{"compound": "Sn2P2S6", "space_group": "C2/m", "system": "119Sn Mössbauer spectrum", "method": "r2SCAN+rVV10", "Sn IS vs. CaSnO3 or SnO2 [mm/s]": 3.84, "Sn quadrupole splitting [mm/s]": -0.59, "Vzz at the Sn nucleus [×10²¹ V/m²]": 6.44, "Sn-site field-gradient asymmetry parameter": 0.81}
{"compound": "La2FeZnN", "space_group": "#123", "method": "r2SCAN", "CIE 1976 lightness": 77, "a*": 0.00, "b* value": -2, "chroma C*": 2}